First-principles data

formula; symmetry; system; theory; remark; result
cubic germanium (Ge); Fd-3m, cubic; Au interstitial at the (111) coherent twin boundary, charge state +1, relative to its most stable bulk site; PBEsol on rescaled r2SCAN geometries (VASP); "not checked against measurements; the reference site may not be converged"; site energy ΔE for 6-fold Ge coordination, 1.6 Å from the central plane of the planar defect -0.108 eV
hexagonal carborundum (SiC); P63mc, hexagonal; substitutional N on the C site at the (4,4) quadruple Shockley stacking fault on the (0001) plane, 4H polytype, Zhdanov notation read toward the Si face, charge state +1, relative to its bulk h site on the lower-energy side of the polar fault; r2SCAN (VASP); "not checked against measurements; uncertain by about 0.01 eV from the potential step across the fault"; "E_site at d = 0.9 Å from the fault center (cation-face side, hexagonal layer) 0.125 eV; E_site (cubic stacking, 1.6 Å from the fault midplane toward the anion face) 0.174 eV; E_seg (cubic stacking, 3.5 Å from the fault midplane toward the cation face) 0.162 eV; E_site (cubic stacking, 4.1 Å from the fault midplane toward the anion face) 0.091 eV; E_seg (cubic stacking, 13.5 Å from the fault midplane toward the cation face) 0.308 eV"
cubic elemental silicon (Si); Fd-3m, cubic; H occupying an interstitial site at a (111) extrinsic fault, charge state +1, relative to its most stable bulk site; r2SCAN (VASP); not checked against measurements; "site energy ΔE for 2-fold Si coordination, 0.0 Å from the central plane of the planar defect 0.036 eV; site energy ΔE for 2-fold Si coordination, 1.6 Å from the central plane of the planar defect -0.002 eV; site energy ΔE for 2-fold Si coordination, 3.1 Å from the central plane of the planar defect -0.055 eV; site energy ΔE for 2-fold Si coordination, 4.6 Å from the central plane of the planar defect 0.004 eV; site energy ΔE for 2-fold Si coordination, 14.1 Å from the central plane of the planar defect 0.009 eV"
cubic aluminium (Al); Fm-3m, cubic; Mo_Al at the (111) intrinsic stacking fault, vs. its position in the bulk host; RPBE on rescaled r2SCAN geometries (VASP); "not checked against measurements; the reference site may not be converged"; "segregation energy in a hexagonally stacked layer 1.2 Å from the fault centre 0.029 eV; relative energy of the site with local cubic stacking at a distance of 3.5 Å from the middle of the fault 0.106 eV; relative energy of the site with local cubic stacking at a distance of 5.8 Å from the middle of the fault -0.071 eV"
cubic gallium(III) arsenide (GaAs); F-43m, cubic; substitutional Zn on the Ga sublattice at an anti-phase boundary on (110), slid along the fault plane from the ideal geometry, net charge -1, vs. the equivalent bulk site; r2SCAN (VASP); not checked against measurements; "site energy at 0.9 Å from the fault center with 1 Ga and 3 As neighbors 0.242 eV; site energy ΔE for 4-fold As coordination, 3.0 Å from the central plane of the planar defect -0.053 eV; site energy ΔE for 4-fold As coordination, 5.0 Å from the central plane of the planar defect 0.011 eV; site energy ΔE for 4-fold As coordination, 7.0 Å from the central plane of the planar defect -0.021 eV"